Computed values

Calculations on C3H3BrN2O3 (P2_1/m, monoclinic) (ε_biax = +1% in the (100) plane) with r²SCAN+D3(BJ) yield an electron band mass of 4.50 m_0.
With SCAN, we obtain for C10H10O4S2 (P-1) (at 4 GPa) an electron band mass of 1.34 m_0.
Calculations on CdHg3Te4 (Pmn2_1, orthorhombic) (ε_biax = -1.5% in the (001) plane) with M06-SX yield a calculated band gap E_g of 0.46 eV.
Calculations on Nb2Mn2FeAl (Cmcm, orthorhombic) with HISS yield a magnetic moment per atom of 1.05 μ_B/atom.
Calculations on Cd2Mn2SeTe3 (P3m1) with DFT (PBEsol) yield a V/N of 30.4 Å3/atom.
With hybrid DFT (HSE06), we obtain for Cu7Pb (I4/mmm, tetragonal) (remark: doubtful: it relaxed to a cell whose proportions differ from the given one's by over 8%) an elastic modulus C33 of 105.9 GPa, an elastic modulus C44 of 51.78 GPa, a Poisson's ratio (Voigt–Reuss–Hill average) of 0.420, a longitudinal wave speed c_L in a polycrystal of 3.597 km/s, a v_t (polycrystal) of 1.334 km/s and a Debye temperature Θ_D from the average sound velocity of 188.3 K.
Calculations on Sr2SnRuO6 (C2/m, monoclinic) with r²SCAN-L yield a DOS near E_F (about ±0.2 eV) of 0.437 states/eV per atom, a spin polarization P close to the Fermi level of -99.98 % and a maximum local spin moment of 1.403 Bohr magnetons.
Calculations on Sc6As4TeS (C2/m, monoclinic) ([001] axis strained uniaxially by +2%) with DFT (PBEsol) yield a DOS near E_F (about ±0.4 eV) of 0.349 states/eV per atom, an E_strain of 3.242 meV atom⁻¹ and a longitudinal stress in uniaxial tension (+) or compression (−) of 2.565 GPa.